Formula & Space group & System & Theory & Defect's formation energy in mid-gap, under the growth that favours it [eV] \\
\hline
orthorhombic In₂AlN₃ & Cmc2₁ & V_N defect & the study of a defect (r²SCAN, against HSE06's band edges) & 1.05 \\